Simulation summary

Q: What does r2SCAN with HSE06 band edges give for a S-site vacancy in Y3CuSiS7 (P6_3, No. 173) (Wyckoff position 6c at (0.11, 0.58, 0.74), growth conditions giving the defect its lowest formation energy) (remark: further charges may be stable)?
A: The ΔEf(q = +2) with the Fermi energy at the VBM is -0.94 eV, the ΔEf(q = +1) with the Fermi energy at the VBM is 0.69 eV and the ΔEf(q = 0) with the Fermi energy at the VBM is 1.68 eV.